Calculated properties

Within PBEsol on HSE06 geometries, the complex formed by Si substituting for Zr and Mg substituting for Zr (SiZr–MgZr) in monoclinic ZrO₂ (charge -1, spin 1/2, about C1 symmetry, nucleus: Mg with 7 O at 2.04 to 2.42 Å, part of the defect, 4.79 Å from the atom with the most spin) (remark: this charge is never the stable one) is found to have a ²⁵Mg quadrupolar coupling constant C_Q of 4.49 MHz and a site spin magnetisation (Voronoi-cell integration) of 0.001 electrons.

Within HSE06 hybrid DFT, the complex formed by B substituting for Mg and B substituting for Mg (BMg–BMg) in rock-salt MgO (charge -1, spin 1/2, about C2v symmetry, nucleus: Mg with 6 O at 2.03 to 2.18 Å, 2.67 Å from the atom with the most spin, mean of 4 alike) is found to have a ²⁵Mg quadrupolar coupling constant C_Q of 5.73 MHz, an EFG asymmetry (V_xx − V_yy)/V_zz of 0.05 and a site spin magnetisation (Voronoi-cell integration) of 0.003 electrons.

Within DD-PBE0 on HSE06 geometries, Mg on C's site next to Si on C's site in C (Fd-3m) (charge -1, spin 1/2, about Cs symmetry, nucleus: Mg with 9 C at 1.80 to 2.22 Å and 1 Si at 2.22 Å, part of the defect, 1.8 Å from the atom with the most spin) is found to have a ²⁵Mg quadrupolar coupling constant C_Q of -16.7 MHz and a site spin magnetisation (Voronoi-cell integration) of 0.025 electrons.

The complex formed by Mg substituting for Hf and F substituting for O (MgHf–FO) in orthorhombic HfO₂ (#29) (charge 0, spin 1/2, on the O site with 3 Hf at a mean 2.10 Å, about C1 symmetry, nucleus: Mg with 6 O at 2.08 to 2.30 Å and 1 F at 2.33 Å, part of the defect, 2.1 Å from the atom with the most spin) was studied in r²SCAN on HSE06 geometries (remark: this charge is never the stable one; the electron may be partly the host's own), where its ²⁵Mg quadrupolar coupling constant C_Q equals 9.02 MHz and its site spin magnetisation (Voronoi-cell integration) equals -0.005 electrons.